Simulation summary

With r2SCAN ΔSCF, we obtain for an As–N defect pair (As_{Ge}–N_{Ge}) in Ge-I (at the measured lattice, charge 0, atom: As with 3 Ge at 2.45 to 2.46 Å and 1 N at 3.14 Å, part of the defect) (remark: such values missed their lab check; one k-point can split like atoms by about 0.3 eV) a core-level As 3d binding-energy shift (relative to As on Ge's site at charge +1) of -1.06 eV, an initial-state part of the As 3d shift (relative to As on Ge's site at charge +1) of -1.15 eV and a final-state (screening) part of the As 3d shift (relative to As on Ge's site at charge +1) of 0.09 eV.